DFT results

PW91 gives CoCuAl₂(110) (space group P4/mmm) (4.0 Å thick layer) a work function φ of 4.5 eV.